Calculated properties

Compound; Case; Functional; Remark; Initial-state In 1s binding-energy shift (relative to its element's mean in the defect-free film) [eV]; Initial-state In 1s binding-energy shift (relative to the same atom without the defect) [eV]
amorphous InGaZnO4 generated with a cooling rate of 3 K/ps; "In atom (neighbours O at 2.03, 2.19, 2.24, 2.26, 2.29 and 2.30 Å; nearest metal Zn at 3.21 Å; 2.68 Å from the defect) at interstitial H (charge +1; as a hydroxyl; nearest metals Ga at 2.5 Å, Ga at 2.6 Å, In at 2.6 Å, In at 2.7 Å and In at 2.7 Å)"; DFT (r2SCAN); "not checked against measurements; a learned potential made the glass; without the cell's charged background, about 0.2 eV higher per unit of positive charge; with the core hole its sign may differ"; 0.28; 0.30